Simulation summary

We ran r2SCAN on CoNi2Ga in P4/mmm and found that its electronic density of states near the Fermi level (within about 0.2 eV) is 0.586 states/eV per atom, its average Fermi velocity is 2.854 10⁵ m/s, its spin polarization near EF is -62.67 %, its Voigt–Reuss–Hill shear modulus is 85.10 GPa, its aggregate Young's modulus Y (VRH) is 222.4 GPa and its stiffness matrix element C11 is 256.6 GPa.